First-principles data

Crystal	Case	Method	Remark	Isotropic ¹¹⁵In hyperfine coupling a [MHz]	Axial ¹¹⁵In hyperfine coupling b (A∥ = a + 2b) [MHz]
c-In2O3	nitrogen replacing oxygen neighboring an indium vacancy, charge +1, spin 1/2, on the In site with 6 O at a mean 2.19 Å, about C1 symmetry, nucleus: In with 6 O at 2.11 to 2.39 Å, 3.55 Å from the atom with the most spin	r2SCAN on HSE06 geometries	this charge is never the stable one; the isotropic part lacks core polarization	18.2	1.58